Calculated properties

| Compound | Symmetry | System | Theory | Remark | Result |
|---|---|---|---|---|---|
| Ag2In2GaSn3 | C222 | +2% biaxial strain in the (100) plane | r2SCAN | doubtful | density of states N(E) averaged over approximately EF ± 0.2 eV 0.324 states/eV per atom |
| CaEuFe4Si4 | Cmmm, orthorhombic | -3% (010) biaxial strain, out-of-plane dimension fixed | r2SCAN | doubtful: it relaxed to a cell whose proportions differ from the given one's by over 8% | density of states N(E) averaged over approximately EF ± 0.2 eV 0.556 states/eV per atom; spin polarisation of the electronic states near the Fermi level 66.40 %; highest spin moment of any atom 6.662 Bohr magnetons; energy difference ΔE with respect to the unstrained lattice 23.00 meV per atom; avg. in-plane stress (+ = tension) -8.380 GPa |
| Pd6Si | P4/mmm, tetragonal | P = 2 GPa | PBEsol | - | density of states N(E) averaged over approximately EF ± 0.2 eV 0.609 states/eV per atom |
| MgLa3O | Pm-3m, cubic | P = 1 GPa | HSE06 | - | density of states N(E) averaged over approximately EF ± 0.2 eV 0.537 states/eV per atom |
| Ca2Rh3Zn | R-3m, rhombohedral | - | MS0 | - | density of states N(E) averaged over approximately EF ± 0.2 eV 0.772 states/eV per atom |
| PdPtGe | P63mc | -2.4% biaxial strain in the (0001) plane | TM | - | density of states N(E) averaged over approximately EF ± 0.2 eV 0.305 states/eV per atom |
| NbW2Pt2Al4 | C222, orthorhombic | - | LDA | doubtful: the average over energy may be far from the value at the Fermi level itself, and can even change the other way | density of states N(E) averaged over approximately EF ± 0.2 eV 0.720 states/eV per atom |
| ZrVS2 | Pmma | - | r2SCAN | - | density of states N(E) averaged over approximately EF ± 0.2 eV 0.349 states/eV per atom; spin polarisation of the electronic states near the Fermi level -15.02 %; highest spin moment of any atom 2.157 Bohr magnetons |